DFT results

| Compound | Symmetry | Case | Method | DOS near EF (about ±0.4 eV) [states/eV per atom] |
|---|---|---|---|---|
| cubic BaPdP | P213 | neutral vacant phosphorus site, periodic cell with 24 atoms | r²SCAN | 0.438 |